Pt2PdB (Imma) / DFT-HSE06 / density of states within about 0.4 eV of the Fermi energy 0.364 states/eV per atom
Nb3SnS7Se (P3m1) / r²SCAN+D3(BJ) / density of states within about 0.4 eV of the Fermi energy 0.570 states/eV per atom
ordered Mo0.5W0.5S3 (C2/m) / GFN1-xTB (tight binding) / density of states within about 0.4 eV of the Fermi energy 0.540 states/eV per atom / G_Hill 43.08 GPa / Hill Young's modulus E_H 107.4 GPa / highest Γ-point phonon frequency of the simulation cell 446.5 cm⁻¹ / VRH Poisson's ratio 0.246 / longitudinal sound speed in the polycrystalline material 5.025 km s⁻¹
TaVSn2 (Imm2) / rev-vdW-DF2 / density of states within about 0.4 eV of the Fermi energy 0.707 states/eV per atom
RhPdO2 (R-3m) / DFT-PBEsol / density of states within about 0.4 eV of the Fermi energy 0.291 states/eV per atom
TiZn (Pmma), on the lattice of TiAl / TM (remark: doubtful: the cell isn't fully relaxed) / density of states within about 0.4 eV of the Fermi energy 0.966 states/eV per atom
La6SnSiC2 (Fm-3m) / HISS / density of states within about 0.4 eV of the Fermi energy 0.390 states/eV per atom / G_Hill 49.16 GPa / Hill Young's modulus E_H 119.5 GPa / elastic modulus C11 154.2 GPa / elastic modulus C12 28.14 GPa / elastic modulus C44 41.60 GPa
WTi2C2Si (P63/mmc) / SCAN+rVV10 / density of states within about 0.4 eV of the Fermi energy 0.451 states/eV per atom
Nb6Al2InC3 (Cm) / DFT-PBEsol / density of states within about 0.4 eV of the Fermi energy 0.364 states/eV per atom / G_Hill 117.7 GPa / Hill Young's modulus E_H 289.9 GPa / highest Γ-point phonon frequency of the simulation cell 659.4 cm⁻¹ / energy relative to the composition-weighted average of Nb2InC and Nb2AlC in their R3m forms 8.880 meV/atom / VRH Poisson's ratio 0.232
Ti6NbMo2Ni3 (Cmmm) / HISS / density of states within about 0.4 eV of the Fermi energy 0.674 states/eV per atom
Bi4Te3O4 (Amm2) / DFT-HSE06 / density of states within about 0.4 eV of the Fermi energy 0.100 states/eV per atom
GaP2 (Pa-3), on the lattice of SiP2 / DFT-r2SCAN (remark: doubtful) / density of states within about 0.4 eV of the Fermi energy 0.388 states/eV per atom
Ta2FeZn3 (R-3m), on the lattice of Zr2FeZn3 / DFT-PBEsol / density of states within about 0.4 eV of the Fermi energy 0.937 states/eV per atom / highest Γ-point phonon frequency of the simulation cell 317.1 cm⁻¹ / highest spin moment of any atom 2.091 μB
TaTiHfNb3Si4 (Pm) / DFT-PBEsol / density of states within about 0.4 eV of the Fermi energy 0.392 states/eV per atom / G_Hill 128.5 GPa / Hill Young's modulus E_H 315.4 GPa / highest Γ-point phonon frequency of the simulation cell 477.0 cm⁻¹ / energy relative to the composition-weighted average of TaTiNb4Si4 and TaTiHf4Si4 in their P4/m forms -11.54 meV/atom / VRH Poisson's ratio 0.228
SrAg3Al2 (P6/mmm) / DFT-HSE06 (remark: doubtful) / density of states within about 0.4 eV of the Fermi energy 0.366 states/eV per atom
ZrTe2 (Fd-3m), on the lattice of TiTe2 / SCAN / density of states within about 0.4 eV of the Fermi energy 0.253 states/eV per atom
GdMnFeSi2 (I-4m2) / DFT-r2SCAN (remark: doubtful) / density of states within about 0.4 eV of the Fermi energy 0.425 states/eV per atom / electron spin polarization in an energy window around E_F 18.91 % / highest Γ-point phonon frequency of the simulation cell 399.1 cm⁻¹ / highest spin moment of any atom 7.139 μB
CaIrFeGe2 (F222) / DFT-HSE06 / density of states within about 0.4 eV of the Fermi energy 0.307 states/eV per atom / electron spin polarization in an energy window around E_F 20.97 % / highest spin moment of any atom 3.247 μB
AgAuAl2 (P4mm) / optB88-vdW / density of states within about 0.4 eV of the Fermi energy 0.271 states/eV per atom
In2Al4N3As3 (P3m1) / HISS / density of states within about 0.4 eV of the Fermi energy 0.033 states/eV per atom
LaAgIn5 (P4/mmm) / DFT-PBEsol / density of states within about 0.4 eV of the Fermi energy 0.434 states/eV per atom
BaLaZn2In2 (P-3m1) / DFT-PBEsol / density of states within about 0.4 eV of the Fermi energy 0.516 states/eV per atom / G_Hill 28.41 GPa / Hill Young's modulus E_H 70.09 GPa / highest Γ-point phonon frequency of the simulation cell 164.7 cm⁻¹ / VRH Poisson's ratio 0.234 / longitudinal sound speed in the polycrystalline material 3.573 km s⁻¹
Ti3Mn2Ru (P4/mmm) / DFT-PBEsol / density of states within about 0.4 eV of the Fermi energy 0.856 states/eV per atom / electron spin polarization in an energy window around E_F -29.38 % / highest Γ-point phonon frequency of the simulation cell 321.8 cm⁻¹ / highest spin moment of any atom 0.728 μB
ordered ZrIn0.5Al0.5 (P4/mmm) / WC / density of states within about 0.4 eV of the Fermi energy 0.677 states/eV per atom
Ca3Hf2ZrBi6 (C2/m) / DFT-HSE06 / density of states within about 0.4 eV of the Fermi energy 0.191 states/eV per atom / energy relative to the composition-weighted average of CaZrBi2 and CaHfBi2 in their R-3m forms 0.128 meV/atom
HfRh2Zn (Immm) / OFR2 / density of states within about 0.4 eV of the Fermi energy 0.276 states/eV per atom
In2Ge2Ga2TeSe5 (Amm2) / DFT-PBEsol / density of states within about 0.4 eV of the Fermi energy 0.292 states/eV per atom / highest Γ-point phonon frequency of the simulation cell 173.1 cm⁻¹
Ge3Se4 (Pbam) / DFT-PBEsol / density of states within about 0.4 eV of the Fermi energy 0.257 states/eV per atom
Ti2ZnN (C2/m) / r²SCAN+rVV10 / density of states within about 0.4 eV of the Fermi energy 0.542 states/eV per atom
TaWMo2S8 (P3m1) / HISS / density of states within about 0.4 eV of the Fermi energy 0.147 states/eV per atom
CuAgS (C2/m) / DFT (LDA) / density of states within about 0.4 eV of the Fermi energy 0.192 states/eV per atom
Co3Ir (P-6m2) / DFT-PBEsol / density of states within about 0.4 eV of the Fermi energy 1.184 states/eV per atom / electron spin polarization in an energy window around E_F -12.46 % / highest Γ-point phonon frequency of the simulation cell 296.4 cm⁻¹ / highest spin moment of any atom 1.704 μB